Q: What does LDA give for the (001) surface plane of bridgmanite (MgSiO3) (9.5 Å thick)?
A: The surface energy is 1.8 J/m2.

Q: What does PBE+D3 give for GaTeCl (Pnnm)?
A: The electron effective mass is 0.49 m_e.

Q: What does GFN1-xTB (tight binding) give for ordered GaAs0.75P0.25 (P-43m)?
A: The bulk modulus is 61 GPa.

Q: What does GGA-PBEsol give for Al replacing Zn (site 2 of 5) in CdZn5O6 (P3m1) (site fraction 1/20) (remark: doubtful)?
A: The substitution energy is -3.2 eV.

Q: What does GGA-PBE give for NbTiN2 (P4/mmm)?
A: The density of states within about 0.4 eV of the Fermi level is 0.445 states/eV per atom.

Q: What does GGA-PBEsol give for SrCH2O3Cl (C2/m)?
A: The density is 2.963 g/cm³, the mean distance to the nearest neighbour is 1.430 Å, the lattice constant a is 10.16 Å, the lattice constant b is 7.484 Å, the lattice constant c is 7.229 Å and the β of the conventional cell is 131.0 °.

In the lab, LaLuO3 (perovskite, Pnma) shows an optical gap of 5.6 eV.
Q: What does PBE0@PBE give for LaLuO3 (P3m1)?
A: The calculated smallest direct gap is 6.803 eV.

Q: What does PBEsol+D3(BJ) give for a 2D sheet of ordered HfS1.5Se0.5 (Cm) (thickness of 3 layers)?
A: The cleavage energy is 0.7 J/m2.

Q: What does PBE+rVV10L give for a 2D sheet of SnSSe (Cm) (thickness of 2 layers) (remark: doubtful)?
A: The ionization potential is 6.2 eV.

Q: What does GGA-PBE give for FeTeS (P21/c)?
A: The volume is 17 Å³/atom.

Task: estimate the SCAN result for ordered Na0.5Li0.5Sr3IrO6 (R32).
Answer: density of states within about 0.4 eV of the Fermi level 0.584 states/eV per atom and largest spin moment on one atom 0.000 μB

Task: estimate the r²SCAN result for the (001) surface plane of CoWP (Pnma) (10.0 Å thick).
Answer: surface energy 2.5 J/m2

Task: estimate the GGA-PBE result for NiCu4Al5 (Cm).
Answer: volume 14 Å³/atom

Task: estimate the GGA-PBEsol result for TaIrSi (Pnma).
Answer: density of states within about 0.4 eV of the Fermi level 0.317 states/eV per atom

Task: estimate the GGA-PBEsol result for a film with its surfaces parallel to the (311) planes of AuGe2 (roughly 8 Å in thickness, outermost Ge sites occupied by In).
Answer: calculated band gap 0.0 eV

Task: estimate the PBE+D3(BJ) result for TiVS4 (P2/m).
Answer: volume 17 Å³/atom

Task: estimate the PET-OMat-S (machine-learned potential) result for Pt2Li3AgH4 (C2) (remark: doubtful).
Answer: formation energy -0.4 eV/atom

Q: What does PBE+D3(BJ) give for ordered SnS1.5Te0.5 (P21/m)?
A: The volume is 25 Å³/atom.

Q: What does GGA-PBEsol give for HfTaTi2O8 (Cmm2)?
A: The magnetic moment is 0.1 μB/atom.

Measurements on CdO (Fm-3m) find a mean surface energy of 0.5 J/m² (rough surface enthalpy from heat of dissolution of powder, heat of solution calorimetry).
Task: estimate the MACE-MPA-0 (machine-learned potential) result for the (110) surface plane of zinc-blende CdO (10.6 Å thick).
Answer: surface energy 0.7 J/m2

Task: estimate the GGA-PBE result for RbCd3HgAs3 (Pmm2) (remark: doubtful: the cell and its end members may not have kept one structure).
Answer: energy of mixing from RbHg4As3 and RbCd4As3 in the P4/mmm structure 10.47 meV/atom

Q: What does GGA-PBEsol give for the (11-20) surface plane of NiHgAl4 (R-3m) (6.2 Å thick)?
A: The mean distance to the nearest neighbour is 2.443 Å, the distance between the film's outermost nuclei is 4.532 Å and the shortest distance between two atoms is 2.365 Å.

Task: estimate the MACE-MPA-0+D3(BJ) (machine-learned potential) result for the (001) surface plane of rock-salt SrTe (13.4 Å thick).
Answer: surface energy 0.5 J/m2

Q: What does r²SCAN give for the (100) surface plane of ThGaSi (I-4m2) (6.2 Å thick)?
A: The mean distance to the nearest neighbour is 2.649 Å, the distance between the film's outermost nuclei is 4.651 Å and the shortest distance between two atoms is 2.362 Å.

Q: What does PET-OMat-S (machine-learned potential) give for ordered In0.5Ga0.5P0.25As0.75 (Pmm2)?
A: The volume is 26 Å³/atom.

In the lab, MgO (Fm-3m) shows an ionisation energy of 6.7 eV (MIES).
Q: What does HSE06+D3(BJ) give for the (11-20) surface plane of wurtzite MgO (P63mc) (5.0 Å thick)?
A: The ionization potential is 6.5 eV.

Q: What does GGA-PBEsol give for MgZn5O6 (C2) (remark: without LO-TO splitting)?
A: The highest zone-center phonon is 550 cm-1.

Task: estimate the RPBE result for the (001) surface plane of pyrite PtP2 (5.7 Å thick) (remark: doubtful: it includes the strain energy of another functional's geometry).
Answer: surface energy 1.0 J/m2

Task: estimate the r²SCAN result for a neutral Ti vacancy (site 1 of 2) in HfTi4N5 (R-3m) (40-atom cell, from the pure elements).
Answer: formation energy 3.5 eV

Task: estimate the GGA-PBEsol result for the (100) surface plane of LiSnSb (Cmc21) (4.3 Å thick).
Answer: work function 3.8 eV

Q: What does r²SCAN give for the (100) surface plane of ordered Si0.5Ge0.5O2 (P21) (13.0 Å thick)?
A: The electron affinity is 5.2 eV.

Q: What does GGA-PBEsol give for Ba2ZrPbO6 (P4/mmm)?
A: The volume is 15 Å³/atom.